Calculated properties

- Cu2HgSnS4 (I-42m), Al substituting for Sn, 1 in 4: SG4 energy of substitution -1.32 eV
- (010) Ba2Bi2O2Te3 surface (No. 12), 8.7 Å thin film: DFT (LDA) (remark: doubtful: it includes the strain energy of another functional's geometry) E_surf 0.62 J/m2